Computed values

Formula	Symmetry	Case	Functional	Remark	Classical hole trapping barrier from configuration-coordinate potential energy curves, defect charge +1 before capture [eV]
monoclinic HfO2	P21/c	Mn on Hf's site, net spin 5 μB at charge +2 and 4 μB at charge +1	HSE06 hybrid DFT	the spin is unsure; the host also self-traps holes; such barriers missed their lab check, and real ones can be far lower	0.13
4H-SiC	-	selenium substitutional on carbon (Se$_{C}$), at a hexagonal (h) C lattice site, total spin moment 0 μB in the +2 charge state and 1 μB in the +1 charge state	DD-r²SCAN	such barriers missed their lab check, and real ones can be far lower	1.50